First-principles data

* lanthanum aluminate in P-1: DFT-r2SCAN mean La Bader volume 18.7 Å3, mean Al Bader volume 3.5 Å3, mean O Bader volume 15.8 Å3
* Sc3Ir2CuAl3 in P-62m: DFT-r2SCAN mean Sc Bader volume 10.6 Å3, mean Ir Bader volume 31.4 Å3, mean Cu Bader volume 25.9 Å3, mean Al Bader volume 10.1 Å3
* ScTe₅ in Cm: r²SCAN+rVV10 mean Sc Bader volume 12.0 Å3, mean Te Bader volume 33.9 Å3
* MnOHCl in Pnma: r²SCAN+U+rVV10 mean Mn Bader volume 10.8 Å3, mean O Bader volume 15.2 Å3, mean H Bader volume 2.5 Å3, mean Cl Bader volume 27.7 Å3
* Mg12Ga6Sn in R-3: DFT-r2SCAN mean Mg Bader volume 8.6 Å3, mean Ga Bader volume 37.3 Å3, mean Sn Bader volume 54.5 Å3
* IrGaSrO₅ in C2/c: DFT-r2SCAN mean Sr Bader volume 16.3 Å3, mean Ga Bader volume 9.0 Å3, mean Ir Bader volume 11.4 Å3, mean O Bader volume 13.5 Å3
* C₁₉H₁₃Cl₂NO₂S in P-1: r²SCAN+rVV10 mean C Bader volume 9.5 Å3, mean H Bader volume 6.3 Å3, mean O Bader volume 19.0 Å3, mean N Bader volume 11.7 Å3, mean S Bader volume 27.1 Å3, mean Cl Bader volume 28.0 Å3
* Ni₆La₃P₅ in Pmmn: DFT-r2SCAN mean La Bader volume 19.6 Å3, mean Ni Bader volume 12.2 Å3, mean P Bader volume 18.2 Å3
* VBiTlCl₆ in P-31c: r²SCAN+U+rVV10 mean Tl Bader volume 32.7 Å3, mean Bi Bader volume 20.5 Å3, mean V Bader volume 11.5 Å3, mean Cl Bader volume 32.7 Å3
* AlGeI in Cmcm: r²SCAN+rVV10 mean Al Bader volume 9.6 Å3, mean Ge Bader volume 32.1 Å3, mean I Bader volume 48.9 Å3
* Zn₄Au₄Ag in I4/m: DFT-r2SCAN mean Ag Bader volume 16.5 Å3, mean Au Bader volume 19.7 Å3, mean Zn Bader volume 12.6 Å3
* C₅H₁₄AsNO₄ in P2₁: r²SCAN+rVV10 mean C Bader volume 8.2 Å3, mean H Bader volume 5.3 Å3, mean As Bader volume 8.1 Å3, mean O Bader volume 17.8 Å3, mean N Bader volume 11.0 Å3
* Cs₂SHI in P2₁/m: r²SCAN+rVV10 mean Cs Bader volume 37.9 Å3, mean H Bader volume 7.0 Å3, mean S Bader volume 37.3 Å3, mean I Bader volume 51.0 Å3
* GaSrCsF₆ in P312: DFT-r2SCAN mean Cs Bader volume 38.3 Å3, mean Sr Bader volume 18.1 Å3, mean Ga Bader volume 6.5 Å3, mean F Bader volume 17.3 Å3
* Fr2LiH3 in Cmcm: r²SCAN+rVV10 mean Fr Bader volume 44.2 Å3, mean Li Bader volume 4.0 Å3, mean H Bader volume 18.0 Å3
* V2FePt8 in C2/m: DFT-r2SCAN mean V Bader volume 9.0 Å3, mean Fe Bader volume 9.8 Å3, mean Pt Bader volume 16.7 Å3